LaSi3N5 (P212121), electrons by r2SCAN + spin-orbit coupling -> highest power factor over relaxation time (300 K) 6.8 ×10¹⁰ W/(m K² s), highest power factor over relaxation time (600 K) 7.7 ×10¹⁰ W/(m K² s), highest power factor over relaxation time (900 K) 6.8 ×10¹⁰ W/(m K² s)
tetragonal LaIr2B2C (I4/mmm, No. 139) by DFT-r2SCAN -> vibrational free energy (50 K) 63 meV/atom, vibrational free energy (100 K) 60 meV/atom, vibrational free energy (200 K) 47 meV/atom, vibrational free energy (298 K) 26 meV/atom, vibrational free energy (600 K) -75 meV/atom, vibrational free energy (1000 K) -264 meV/atom